When the (100) surface of HfMoN2 (space group Pnma) (8.1 Å film) is calculated with HSE12s (remark: doubtful: the cell's symmetry or starting geometry may have kept it from a lower structure), the electron work function is 4.52 eV.
We ran DFT-PBEsol on the (11-20) surface of MgLaNi2P2 (space group P-3m1) (7.9 Å film) and found that its electron work function is 3.74 eV.
We ran MACE-MPA-0 (machine-learned potential) on a neutral Mg-on-Ni antisite in MgNi2In (space group P4/mmm) (32-atom cell, from the pure elements) and found that its E_form is 0.74 eV.
When the point defect Sb_Ta (site 4 of 4) in a sheet of WTa4Se10 (site fraction 1/8) is calculated with DFT-r2SCAN, the unit-cell edge length a is 3.487 Å, the cell length b is 15.18 Å, the vertical distance between the top and bottom atoms is 3.410 Å, the average nearest-neighbor distance at the 6-coordinate dopant site is 2.765 Å and the per-atom area change ΔA/A0 is 2.747 %.
We ran DFT-r2SCAN on the point defect Ag_Ru (site 3 of 5) in RhRu3 (space group #187) (Ag doping level: 11.1%) and found that its electronic density of states near the Fermi level (within about 0.4 eV) is 0.929 states/eV per atom.
We ran optPBE-vdW on the (100) surface of IrRh2Zn (space group I4/mmm) (5.7 Å film) and found that its electronic density of states near the Fermi level (within about 0.2 eV) is 1.538 states/eV per atom.
We ran DFT-r2SCAN on the neutral point defect V_Y (next to 5 Ga and 3 Zn) in Ga2ZnY3 (space group #164) (36 atoms per supercell) and found that its electronic density of states near the Fermi level (within about 0.4 eV) is 0.572 states/eV per atom.
We ran r2SCAN+SOC on the neutral point defect V_Bi in Bi2PtSc6 (space group #157) (27-atom supercell, elemental reference states) (remark: doubtful: it includes the strain energy of another functional's geometry) and found that its E_form is 3.36 eV.
We ran DFT-HSE06 on the (010) ordered Ta0.5Nb0.5Mo surface (space group #35) (9.2 Å thin film) and found that its electron work function is 4.74 eV.
When Ag4Ti (space group #87) is calculated with OFR2 (remark: doubtful: it includes the strain energy of another functional's geometry), the E_form is 0.04 eV per atom.
We ran DFT-HSE06 on SnInAu (space group #216) and found that its calculated band-gap energy is 0.00 eV.
When the point defect Rh_Ge in CoMn2Ge (space group #216) (site fraction 1/8) is calculated with DFT-r2SCAN, the unit-cell edge length a is 5.909 Å, the average nearest-neighbor distance at the 8-coordinate dopant site is 2.599 Å and the lattice volume change on a per-atom basis is -1.921 %.